CoAuIn3 [P3m1] was studied in DFT (r2SCAN), where its V/N equals 19.5 Å3/atom. RhPtGe2(010) [Pmn21] (film 11.1 angstroms in thickness) was studied in r2SCAN+SOC, where its work function equals 4.81 eV. ZrMnGe2 [P4/nmm] was studied in hybrid DFT (HSE06), where its density of electronic states g(E) within roughly 0.2 eV on either side of the Fermi level equals 0.332 states/eV per atom, its electron spin polarization in an energy window around EF equals 17.28 % and its largest local magnetic moment (spin contribution) equals 3.933 μ_B. Within DFT (PBEsol), ScSH(11-20) [P-6m2] (film 8.7 angstroms in thickness) is found to have an EA of 3.59 eV. Within r2SCAN+D3(BJ), In5AlP2As4 [P3m1] is found to have a formation energy of -0.38 eV atom⁻¹. Within DFT (r2SCAN), Si substituting for Ir in MoIr3 [P63/mmc] (1 in 18) is found to have a substitution energy of 0.55 eV. Within hybrid DFT (HSE06), a 2D slab of CrGa2S4 [P-3m1] (thickness 1 layer) is found to have a calculated electronic band gap of 0.00 eV. The neutral Pt self-interstitial in MgLaPt4Al2 [R-3m] (32-atom simulation cell) was studied in DFT (PBEsol), where its density of electronic states g(E) within roughly 0.4 eV on either side of the Fermi level equals 0.387 states/eV per atom. Within HSEsol+SOC, Cu2HgSiS4(100) [I-42m] (film 5.4 angstroms in thickness) is found to have an EA of 4.68 eV. A neutral interstitial F atom in BaTi2AlO6 [Cm] (30-atom simulation cell) was studied in HISS, where its calculated energy gap between occupied and unoccupied states equals 2.677 eV, its total spin magnetic moment of the cell equals 2 μ_B and its largest local magnetic moment (spin contribution) equals 0.786 μ_B. SrMg6La5 [C2/m] was studied in DFT (r2SCAN), where its unit-cell edge length a equals 9.822 angstrom, its b-axis lattice constant equals 17.00 angstrom and its c-axis lattice parameter equals 5.670 angstrom. Y3Zn2Ga [P-3m1] was studied in DFT (PBEsol), where its density of electronic states g(E) within roughly 0.2 eV on either side of the Fermi level equals 0.916 states/eV per atom, its modulus of rigidity (Hill average) equals 39.61 GPa, its E_VRH equals 99.89 GPa, its C11 equals 133.6 GPa, its C12 equals 43.40 GPa and its C13 equals 32.49 GPa. Y2Pt2Sn [P4/mbm] was studied in DFT (PBEsol), where its formation energy equals -1.14 eV atom⁻¹. Within hybrid DFT (HSE06), Au2ZnAl2(100) [Pmmn] (film 10.7 angstroms in thickness) (remark: doubtful: it includes the strain energy of another functional's geometry) is found to have a surface energy per unit area of 1.09 J/m². Within hybrid DFT (HSE06), MgCN2(11-20) [R-3m] (film 6.5 angstroms in thickness) is found to have a surface energy per unit area of 0.64 J/m². The (11-20) surface of Ag2CuAl2 [R3m] (7.1 Å film) was studied in r2SCAN+rVV10, where its density of electronic states g(E) within roughly 0.2 eV on either side of the Fermi level equals 0.335 states/eV per atom. Fe substituting for Ni in Rh2NiSn [Fm-3m] (1/8 substitution) was studied in DFT (PBEsol), where its substitution energy equals -0.23 eV. GdPt2Ge2(100) [P4/nmm] (film 4.3 angstroms in thickness) was studied in DFT (r2SCAN) (remark: doubtful), where its density of electronic states g(E) within roughly 0.2 eV on either side of the Fermi level equals 0.385 states/eV per atom. AlVO4 [F-43m] was studied in SevenNet-l3i5 (machine-learned potential), where its bulk modulus B0 equals 86 GPa. P substituting for S (next to 3 Hf) in HfSn2S2Se4 [P3m1] (1 in 8) was studied in HSE06+D3(BJ) (remark: doubtful: a missing or small moment may come from starting with too little spin, or none), where its calculated max. energy gap near EF equals 1.036 eV, its total spin magnetic moment of the cell equals 0.000 μ_B and its largest local magnetic moment (spin contribution) equals 0.000 μ_B. MgLaAgSi2(100) [I-4m2] (film 4.2 angstroms in thickness) was studied in DFT (LDA), where its work function equals 3.37 eV. Within DFT (r2SCAN), Au substituting for Si in B20 NiSi (1/16 substitution) is found to have a unit-cell edge length a of 4.486 angstrom, an avg. dopant–NN distance (7 neighbors) of 2.595 angstrom and an atomic volume change ΔΩ/Ω0 of 1.456 %. Pt substituting for Pd in Y3IrPd2Al3 [P31m] (1/6 substitution) was studied in optB88-vdW (remark: doubtful: it includes the strain energy of another functional's geometry), where its substitution energy equals -0.88 eV. Within DFT (PBEsol), neutral Hf on the Pd site in HfTiMoPd [P4mm] (32-atom simulation cell) is found to have a density of electronic states g(E) within roughly 0.4 eV on either side of the Fermi level of 0.745 states/eV per atom.